Computed values

[DFT (r2SCAN)] La3Al2Sn2 (Immm), (010) surface, 9.1 Å film: nearest-neighbor distance averaged over all atoms = 2.922 angstrom, height difference between the highest and lowest nuclei in the film = 7.083 angstrom, shortest interatomic distance = 2.541 angstrom
[HSE12s] intermetallic CoPd (R-3m), (10-11)-oriented surface, 9.1 Å thick film: work function = 4.5 eV
[DFT (r2SCAN)] intermetallic Ca2Mg6Y (P6/mmm): E_form = 0.0 eV atom⁻¹
[DFT (r2SCAN)] MgAu2F8 (magnesium gold fluoride) (P2_1/c), Cl_F center (site 1 of 4), 1 out of 32: substitution energy E_sub = 1.7 eV
[hybrid DFT (HSE06)] Ba2Cu3O5 (barium copper oxide) (Immm), (010)-oriented surface, 5.9 Å thick film: work function = 4.1 eV
[DFT (PBEsol)] Au2SbTe (R-3m): E_form = 0.0 eV atom⁻¹
[r²SCAN+rVV10] ordered ZnSe0.5Te0.5 (I-42d), (110)-oriented surface, 10.4 Å thick film: CBM depth below vacuum = 3.4 eV
[DFT (r2SCAN)] Ti3Ge (titanium germanide) (Cmcm), (001)-oriented surface, 9.1 Å thick film: work function = 4.2 eV